transition-state theory on HSE06-D3(BJ)//r2SCAN+rVV10 gives the reaction SiCl4(g) → SiCl3* + Cl* (dissociative adsorption) at two neighbouring atoms of a step's edge (bare Si and bare Si) on otherwise H-terminated Si(001)-(2×1) with nonrebonded SB steps (4.73 nm² cell) (remark: r2SCAN+rVV10 missed its lab check on barriers; a spin crossing wasn't calculated) a log10 of the rate of crossing the barrier in s⁻¹ (from the gas at 1 Torr, per free site, 400 °C) of -0.8, a log10 of the rate of crossing the barrier in s⁻¹ (from the gas at 1 Torr, per free site, 600 °C) of -0.1, a log10 of the rate of crossing the barrier in s⁻¹ (from the gas at 1 Torr, per free site, 800 °C) of 0.4, a log10 of the rate of crossing the barrier in s⁻¹ (from the gas at 1 Torr, per free site, 1000 °C) of 0.8, a log10 of the rate constant of crossing the barrier in s⁻¹ (from the adsorbed state, 400 °C) of 6.3 and a log10 of the rate constant of crossing the barrier in s⁻¹ (from the adsorbed state, 600 °C) of 7.7.